Computed values

Q: What does r²SCAN+U+rVV10 give for TlNiCl3 (P63/mmc)?
A: The magnetic moment is 0.0 μB/atom.

Q: What does r2SCAN meta-GGA give for vacancy-ordered double perovskite Cs2PdI6?
A: The electronic permittivity by r2SCAN is 6.48.

Q: What does r²SCAN+rVV10 give for 2-MnP4 (P-1)?
A: The magnetic moment is 0.0 μB/atom.

Task: estimate the r²SCANh result for Ra2TiPoO6 (Imm2).
Answer: magnetic moment 0.0 μB/atom

Q: What does r2SCAN meta-GGA give for MgMn3C (P4mm)?
A: The volume is 13 Å³/atom.

Q: What does r²SCAN+D3 give for (S2IF2)(BF4) (P1)?
A: The formation energy is -1.8 eV/atom.

Q: What does optB86b-vdW give for SrPbAu4S4 (C2)?
A: The formation energy is -0.6 eV/atom.

Task: estimate the r2SCAN meta-GGA result for Sr2CuSi2O7 (P-421m).
Answer: density 4.06 g/cm³, energy above competing phases 37 meV/atom and cohesive energy 5.88 eV/atom

Q: What does r²SCAN+rVV10 give for KTl3CuCl5 (Amm2)?
A: The density is 5.75 g/cm³, the energy above competing phases is 29 meV/atom and the cohesive energy is 3.15 eV/atom.

Task: estimate the PBEsol+DMFT at 600 K with no U on the anions result for AgAs2O6 (C2/m) (double counting: following, kelvin: 600).
Answer: magnetic ions' share of the states at the poorer edge of the gap by DMFT, taken as 0 if there is no gap or a wide band sets it 0.0 %

Q: What does GGA-PBE give for LaRuGe3 (I4mm)?
A: The volume is 20 Å³/atom.

Q: What does r²SCAN+U give for Cr5O6 (Cmmm)?
A: The theoretical band gap is 0.0 eV.